DFT results

SiO₂-covered Si(110), O atom (bonded to 2 Si at 1.64 to 1.67 Å with an angle of 120°; 1.5 Å from the defect's centre; 0.2 Å into the Si from the interface) at a Si vacancy (charge -1; spin moment 1 μB; 1.0 Å into the Si from the interface) in a stack
functional: PBEsol ΔSCF on HSE06 geometries
remark: atoms' shifts narrowly missed their lab check; one small model of the interface
initial-state contribution to the O 1s core-level shift relative to the same atom without the defect: -0.15 eV
screening part of the defect-induced O 1s core-level shift (same atom, with vs. without the defect): -0.09 eV

CH₃-terminated α-cristobalite SiO₂(101) (4.9 Si-CH₃/nm²), O atom (in O3; bonded to 2 O) of reacted O3 (turned into CH3O3 (with CH3 from the slab, on Si)), surface coverage 0.61 nm⁻²
functional: r2SCAN ΔSCF on r2SCAN+rVV10 geometries
remark: its lab check passed, but had no case like this; other products may be lower
initial-state component of the O 1s binding energy shift with respect to the substrate line: 3.64 eV

non-crystalline HfO₂ layer over a non-crystalline SiO₂ underlayer, O atom (bonded to 3 Hf at 2.05 to 2.29 Å; 2.8 Å from the defect's centre; 1.7 Å into the amorphous HfO2 from the interface) at Ti on Hf's site (charge -3; spin moment 1 μB; at the interface) in a stack
functional: PBEsol ΔSCF on HSE06 geometries
remark: atoms' shifts narrowly missed their lab check; one small model of the interface; includes a wider rearrangement of the stack; atoms move off their sites
initial-state part of ΔEB(O 1s) w.r.t. the mean EB of interior sites in amorphous HfO₂ with the defect absent: -0.78 eV
final-state shift ΔEFS(O 1s) vs. the mean line inside a-HfO₂ without the defect: -0.18 eV

Al₂O₃/Al₀.₂₅Ga₀.₇₅N(0001) stack, O atom (bonded to 2 Al at 1.70 to 1.73 Å with an angle of 133°; 1.5 Å from the defect's centre; 4.9 Å into the amorphous Al2O3 from the interface at the Ga face (0001) of Al0.25Ga0.75N) at an O vacancy (charge +1; spin moment 1 μB; 4.8 Å into the amorphous Al2O3 from the interface at the Ga face (0001) of Al0.25Ga0.75N) in a stack
functional: PBEsol ΔSCF on HSE06 geometries
remark: atoms' shifts narrowly missed their lab check; one small model of the interface; the glass has partly ordered; atoms move off their sites
initial-state contribution to the O 1s core-level shift relative to the same atom without the defect: 0.97 eV
screening part of the defect-induced O 1s core-level shift (same atom, with vs. without the defect): -0.31 eV

clean m-HfO₂(001), O atom (in O2; bonded to O, and to 2 Hf of the surface; O-O 1.40 Å, O-surface Hf 2.19 to 2.30 Å) of reacted O3 (split into O2 (on Hf) and O (on Hf and O)), surface coverage 0.95 nm⁻²
functional: r2SCAN ΔSCF on r2SCAN+rVV10 geometries
remark: its lab check passed, but had no case like this; the surface is metastable, as it has a lower form; other products may be lower
initial-state component of the O 1s binding energy shift with respect to the substrate line: 2.43 eV

F-terminated Si(100)-(2×1) (one F per dimer atom), O atom (bonded to Mo, and to Si of the surface) of intact adsorbed MoO2Cl2, surface coverage 0.85 nm⁻²
functional: r2SCAN ΔSCF on r2SCAN+rVV10 geometries
remark: not checked against measurements; a bond of the surface opens
initial-state part of BE(O 1s) − BE(1s of Mo-bonded O in MoO₂Cl₂ gas): 0.29 eV

hydroxylated α-Al2O3(0001), with 15.3 bridging OH per nm², O atom (in C2H6AlO3; bonded to C and O; accepting an H bond from O) of the adsorbed product of the step O-AlMe2* + O3 → O-AlMe(CH2-OOOH)* (earlier: AlMe3 monomer binds at O-H and loses Me as CH4), coverage 0.73 per nm²
functional: r2SCAN ΔSCF on r2SCAN+rVV10 geometries
remark: its lab check passed, but had no case like this; the product may have lower forms
initial-state component of the O 1s binding energy shift with respect to the substrate line: 3.20 eV

clean a-InGaZnO₄ slab, O atom (bonded to Mo, and to Ga of the surface) of intact adsorbed MoO2Cl2, surface coverage 0.86 nm⁻²
functional: r2SCAN ΔSCF on r2SCAN+rVV10 geometries
remark: its lab check passed, but had no case like this; one small patch, and a learned potential made the glass; partly dissociated, with a bond stretched by over 18%; at best metastable, as a reacted form is lower
initial-state component of the O 1s binding energy shift with respect to the substrate line: 1.42 eV

clean (10-10)-oriented GaN surface, O atom (in ClMoO2; bonded to Mo) of the adsorbed product of the step MoO2Cl2 → MoO2Cl* + Cl*, surface coverage 1.01 nm⁻²
functional: r2SCAN ΔSCF on r2SCAN+rVV10 geometries
remark: not checked against measurements; the product may have lower forms
initial-state part of BE(O 1s) − BE(1s of Mo-bonded O in MoO₂Cl₂ gas): -0.28 eV

bare hexagonal La2O3(0001), O atom (in CH3O; bonded to C, and to 3 La of the surface; accepting an H bond from O) of reacted MeOH (split into CH3O (on La) and H (on La and O)), coverage 0.83 per nm²
functional: r2SCAN ΔSCF on r2SCAN+rVV10 geometries
remark: not checked against measurements; other products may be lower
initial-state part of the O 1s shift (relative to O bonded to H and C in gaseous MeOH): -1.20 eV

hydroxylated wurtzite ZnO(0001), with 5.6 bridging OH per nm², O atom (in C2H5O3Zn; bonded to C and O) of the adsorbed product of the step O-ZnEt* + O3 → O-Zn(OOOEt)* (earlier: ZnEt2 binds at O-H and loses Et as C2H6), coverage 0.92 per nm²
functional: r2SCAN ΔSCF on r2SCAN+rVV10 geometries
remark: not checked against measurements; the slab has an unscreened polarization field; the product may have lower forms
initial-state O 1s CLS vs O bonded to O in O₃(g): -3.11 eV